optB86b-vdW on r2SCAN geometries run on ScAl (space group Pm-3m), dissolved Mg, rich limits set by the pure elements or spontaneous vacancies, ignoring other compounds (remark: the same calculation in r2SCAN missed its lab check; this route is in doubt) finished: Q (V_Sc mechanism, equilibrium, Sc-rich, from the most stable site) = 3.89 eV, activation energy for Al-vacancy-mediated diffusion at equilibrium under Sc-rich conditions, referenced to the most stable site = 3.12 eV, activation energy for Sc-vacancy-mediated diffusion at equilibrium under Al-rich conditions, referenced to the most stable site = 1.70 eV, Q (V_Al mechanism, equilibrium, Al-rich, from the most stable site) = 4.73 eV